Within PBE, Ba<sub>2</sub>SrTi<sub>3</sub>O<sub>9</sub> (space group Cmmm, No. 65) (-3.6% uniaxial deformation along [010]) is found to have a calculated bandgap of 1.7 eV. An atomically thin sheet of platinum(IV) selenide (ε<sub>biax</sub> = -1.5% in plane) was studied in GFN1-xTB (tight binding), where its softest optical mode frequency at q = 0 (negative if unstable) equals 144.7 cm^-1. Within LDA, NiFe (space group P4/nmm, No. 129) (Cmme symmetry before relaxation) is found to have a density of states within about 0.2 eV of the Fermi energy of 0.960 states/eV per atom, a ⟨v<sub>F</sub>⟩ of 2.977 10⁵ m/s, a spin polarisation near the Fermi level of -28.72 % and a highest spin magnetic moment among all atomic sites of 2.415 μ_B. Experiment gives Fe0.5Ni0.5 (alloy, Fm-3m) an ordered moment of 2.54 μB (single crystal, for Fe, 300 K, disordered, neutron scattering). Within PET-OMAD-S (machine-learned potential), alpha-GeSe (space group Pnma) (remark: doubtful: it includes the strain energy of another functional's geometry) is found to have an E − E<sub>rocksalt</sub> of 9.67 meV per atom. Within r2SCAN, YAlO3 (space group R-3c) (remark: doubtful: it includes the strain energy of another functional's geometry) is found to have an E − E(Imma) of 1.16 meV per atom. Within PBE, NiMoP<sub>2</sub> (space group P6<sub>3</sub>/mmc, No. 194) (uniaxially strained by +2.4% along [0001], zero transverse strain) is found to have a density of states within about 0.2 eV of the Fermi energy of 0.322 states/eV per atom, a strain energy of 7.923 meV per atom and a σ<sub>uniaxial</sub> (tensile > 0) of 7.406 GPa. Within PBE, spinel CdIn2O4 (space group Fd-3m) (+0.5% uniaxial strain along [110]) is found to have a strain energy of 0.125 meV per atom and a σ<sub>uniaxial</sub> (tensile > 0) of 0.623 GPa. Within LAK, MgZnSSe (space group P3m1) is found to have an atomic volume of 23 Å3/atom. Within PET-OMat-S (machine-learned potential), NbWHf2O8 (space group Cm) (remark: doubtful: it relaxed to a cell whose proportions differ from the given one's by over 8%) is found to have a VRH shear modulus G of 37.32 GPa, a Hill Young's modulus E<sub>H</sub> of 104.8 GPa, a ν (Hill average) of 0.404, an isotropic aggregate V<sub>P</sub> of 5.545 km s⁻¹, a polycrystalline transverse sound velocity of 2.225 km s⁻¹ and a Debye temperature (elastic) of 311.4 K. Within MACE-MPA-0 (machine-learned potential), HfSnSi<sub>2</sub>O<sub>8</sub> (space group Immm, No. 71) is found to have a VRH shear modulus G of 128.1 GPa, a Hill Young's modulus E<sub>H</sub> of 323.2 GPa, a ν (Hill average) of 0.262, an isotropic aggregate V<sub>P</sub> of 7.800 km s⁻¹, a polycrystalline transverse sound velocity of 4.431 km s⁻¹ and a Debye temperature (elastic) of 676.0 K. Within PBE+D3, cubic perovskite rubidium trifluorozincate (space group Pm-3m, No. 221) (remark: doubtful) is found to have a directionally averaged hole effective mass (harmonic mean) of 1.206 m_0. Within AM05, Ru<sub>5</sub>Ir (space group R32, No. 155) (-3% uniaxial deformation along [11-20]) is found to have a density of states within about 0.2 eV of the Fermi energy of 0.828 states/eV per atom.